Compound; Symmetry; System; Functional; Result
ordered Zr0.5Hf0.5N; P3m1; -; r2SCAN; "D_calc 10.49 g/cm3; mean distance to the closest neighbouring atom 2.254 Å; unit-cell edge length a 3.216 Å; unit cell dimension c 15.79 Å; average nearest-neighbor distance at the 6-coordinate Hf site 2.248 Å"
Nb-Ag compound NbAg3; P4/nmm; -0.5% uniaxial strain along [001]; LDA; average volume per atom 16.3 Å3/atom
rubidium hexafluoroscandate; Fm-3m; -; HSE06; theoretical band-gap energy 8.19 eV
Ti2FePdSb2; I-42d; -; HSE06; theoretical Eg^dir 1.337 eV